{"formula": "dialuminum trisulfide", "sg": "Pnma", "xc": "DFT-r2SCAN", "modulus of rigidity (G) [GPa]": 27, "Young modulus [GPa]": 68}
{"formula": "Cu12Mo3O16(SO4)5", "sg": "Pm", "xc": "r²SCAN+U", "modulus of rigidity (G) [GPa]": 31, "Young modulus [GPa]": 81}
{"formula": "SrBC2", "sg": "Pnma", "xc": "r²SCAN+rVV10", "modulus of rigidity (G) [GPa]": 49, "Young modulus [GPa]": 125}
{"formula": "HfMn4", "sg": "I4/m", "xc": "DFT-r2SCAN", "modulus of rigidity (G) [GPa]": 43, "Young modulus [GPa]": 109}
{"formula": "rocksalt cadmium monosulfide", "sg": "Fm-3m", "xc": "r²SCAN+rVV10", "modulus of rigidity (G) [GPa]": 40, "Young modulus [GPa]": 105, "measured": "CdS (P63mc): Young's modulus 45 GPa; CdS (hexagonal, P63mc): shear modulus 15 GPa (293 K, polycrystal average from single-crystal data)"}
{"formula": "inverse Heusler V2FeAl", "xc": "DFT-r2SCAN", "modulus of rigidity (G) [GPa]": 93, "Young modulus [GPa]": 229}
{"formula": "Mg2Si2As3P", "sg": "C2", "xc": "DFT-r2SCAN", "modulus of rigidity (G) [GPa]": 34, "Young modulus [GPa]": 87}
{"formula": "MgSn2As2", "sg": "I41/amd", "xc": "r²SCAN+rVV10", "modulus of rigidity (G) [GPa]": 20, "Young modulus [GPa]": 53}
{"formula": "K2Si2O5·10H2O", "sg": "C2", "xc": "r²SCAN+rVV10", "modulus of rigidity (G) [GPa]": 20, "Young modulus [GPa]": 50}
{"formula": "NiAlO2(OH)2", "sg": "Pmc21", "xc": "r²SCAN+U", "modulus of rigidity (G) [GPa]": 59, "Young modulus [GPa]": 153}
{"formula": "Al2VO4", "sg": "R-3m", "xc": "DFT-r2SCAN", "modulus of rigidity (G) [GPa]": 51, "Young modulus [GPa]": 127}
{"formula": "Fe3ReO8", "sg": "C2", "xc": "DFT-r2SCAN", "modulus of rigidity (G) [GPa]": 46, "Young modulus [GPa]": 118}